DFT results

Q: What does r2SCAN with HSE06 band edges give for Na at the Ga position (Na_Ga) in AlGa7As8 [F-43m] (ordered alloy, 24g, As×4 at 2.46 Å on average) (remark: a lower state may be missing; spin-orbit coupling matters here, and is left out)?
A: The transition level above valence band (-1/-2) is 0.56 eV and the transition level below conduction band (-1/-2) is 0.92 eV.